{"formula": "Nb2Pt7", "sg": "C2/m", "xc": "r²SCAN", "mean distance from the Pt site to its first shell of neighbours [Å]": 2.837}
{"formula": "ZrPt₃Ge₂Si₂", "sg": "Pm, #6", "xc": "r²SCAN", "mean distance from the Pt site to its first shell of neighbours [Å]": 2.721}
{"formula": "Pt5NiSi6", "sg": "C2/m", "xc": "GGA-PBEsol", "mean distance from the Pt site to its first shell of neighbours [Å]": 2.910}
{"formula": "Mn₃FePt₄", "sg": "P2/m, #10", "xc": "GGA-PBEsol", "mean distance from the Pt site to its first shell of neighbours [Å]": 2.776}